First-principles data

Q: What does r2SCAN+D4 give for GeS₂Br₆F₆ (space group P3̄)?
A: The crystal density is 3.50 g cm⁻³ and the formation energy ΔEcp relative to the most competing phases is 107 meV per atom.

Q: What does r2SCAN+rVV10 give for LaAgSnSe₃ (space group P3m1)?
A: The ΔHf is -1.08 eV atom⁻¹.